Simulation summary

Crystal & Functional & Remark & Result \\
\hline
the reaction CH3NC(CH2)NCH2* → CH3NC(CH2)N* + CH2* on Si-terminated NiSi2(111) & harmonic transition-state theory on r2SCAN+rVV10//rev-vdW-DF2 & the same calculation in rev-vdW-DF2 missed its lab check on barriers & decadic logarithm of the forward rate coefficient in s⁻¹ at 200 °C 1.5; decadic logarithm of the forward rate coefficient in s⁻¹ at 300 °C 3.5; decadic logarithm of the forward rate coefficient in s⁻¹ at 400 °C 5.0; log₁₀(k_−1/s⁻¹), reverse step, per site with θ = 1 for each reacting adsorbate, T = 300 °C 4.5 \\
the reaction CH3CH(CH3)O* → CH3C(CH3)O* + H* on Ir(111) & harmonic transition-state theory on r2SCAN+rVV10//rev-vdW-DF2 & the same calculation in rev-vdW-DF2 missed its lab check on barriers & decadic logarithm of the forward rate coefficient in s⁻¹ at 200 °C 12.0; decadic logarithm of the forward rate coefficient in s⁻¹ at 300 °C 12.2; decadic logarithm of the forward rate coefficient in s⁻¹ at 400 °C 12.4; log₁₀(k_−1/s⁻¹), reverse step, per site with θ = 1 for each reacting adsorbate, T = 300 °C 8.7 \\
the reaction Ti(CH3CH(CH3)O)(NH2)* → Ti(CH3CH(CH3)OH)(NH)* on N/Ti-terminated TiN(100) & harmonic transition-state theory on r2SCAN+rVV10//rev-vdW-DF2 & the same calculation in rev-vdW-DF2 missed its lab check on barriers & decadic logarithm of the forward rate coefficient in s⁻¹ at 200 °C -13.0; decadic logarithm of the forward rate coefficient in s⁻¹ at 300 °C -8.4; decadic logarithm of the forward rate coefficient in s⁻¹ at 400 °C -5.2; log10 of the reverse rate constant in s⁻¹ at 300 °C 8.4 \\
reaction Cu(cyclo[CCHCHCHCH])* → Cu* + cyclo[CCHCHCHCH]* on Al-terminated θ-CuAl2(001) & harmonic transition-state theory on rev-vdW-DF2 & this method missed its lab check on barriers; the saddle has no imaginary mode on a rigid slab; the surface itself rearranges & decadic logarithm of the forward rate coefficient in s⁻¹ at 200 °C 10.6; decadic logarithm of the forward rate coefficient in s⁻¹ at 300 °C 10.9; decadic logarithm of the forward rate coefficient in s⁻¹ at 400 °C 11.2 \\